Computed values

hexagonal YAgSi (P-62m, No. 189) | r2SCAN | R at λ = 450 nm: 48 % | R at λ = 550 nm: 47 % | R at λ = 633 nm: 46 % | R at λ = 650 nm: 47 %
Co2Pt (Cmcm) | r2SCAN | R at λ = 450 nm: 65 % | R at λ = 550 nm: 67 % | R at λ = 633 nm: 68 % | R at λ = 650 nm: 68 %
rhombohedral Zr2Zn15Al2 (R-3m, No. 166) | r2SCAN | R at λ = 450 nm: 60 % | R at λ = 550 nm: 57 % | R at λ = 633 nm: 58 % | R at λ = 650 nm: 58 %
Y2ScPtAu2In3 (Amm2) | r2SCAN | R at λ = 450 nm: 45 % | R at λ = 550 nm: 52 % | R at λ = 633 nm: 53 % | R at λ = 650 nm: 53 %
SrPdGa (P-6m2) | r2SCAN | R at λ = 450 nm: 56 % | R at λ = 550 nm: 64 % | R at λ = 633 nm: 61 % | R at λ = 650 nm: 60 %
orthorhombic Y4GaSe3 (Cmmm, No. 65) | r2SCAN | R at λ = 450 nm: 29 % | R at λ = 550 nm: 33 % | R at λ = 633 nm: 39 % | R at λ = 650 nm: 40 %
tetragonal TiNb2Pt (P4_2/mmc, No. 131) | r2SCAN | R at λ = 450 nm: 64 % | R at λ = 550 nm: 66 % | R at λ = 633 nm: 67 % | R at λ = 650 nm: 67 %
tetragonal Sc2TaRu5Si2 (P4/mbm, No. 127) | r2SCAN | R at λ = 450 nm: 52 % | R at λ = 550 nm: 51 % | R at λ = 633 nm: 48 % | R at λ = 650 nm: 47 %